First-principles data

cubic IK2LaO6 [Fm-3m, #225] by EV93 -> mean electronic relative permittivity 3.535, long-wavelength refractive index (mean over directions) 1.880, birefringence (extraordinary less ordinary index) 0.000
trigonal CNNb2 [P3m1, #156], neutral C vacancy (site 2 of 2), cell size N_atoms = 32 by r2SCAN -> density of states within about 0.4 eV of the Fermi level 0.382 states/eV per atom
monoclinic intermetallic Ca3Zn8In3 [C2/m, #12], substitutional Cd on the In site (8-fold site), 1 of 6 replaced by r2SCAN -> substitution energy 0.16 eV
monoclinic C3GaNSi3 [Pm, #6] by HSE06 -> lattice constant a 5.063 Å, lattice constant b 3.089 Å, lattice constant c 5.360 Å, density 4.041 g/cm³, mean distance to the nearest neighbour 1.858 Å, β of the conventional cell 90.25 °